DFT results

Compound; Space group; Theory; min. Pd–1NN distance [Å]; d_max from Pd to its first coordination shell [Å]
PdNi3Ge4; Pm; DFT-PBEsol; 2.421; 2.831